Within ωB97M-V/SMD//B3LYP-D4 with 12 explicit outer waters plus a DLPNO-CCSD(T) correction found without them, the reaction [Pt(H2O)4]²⁺ + C6H4N3⁻ ⇌ [Pt(C6H5N3)(OH)(H2O)2]⁺ + H2O in aqueous solution (ligand, in any protonation state: benzotriazole) (remark: the same calculation in ωB97M-V/SMD missed its lab check; the method's mean absolute error on like measurements is 2.3 log units) is found to have a log stability constant (log₁₀ K) at 25 °C of 15.6.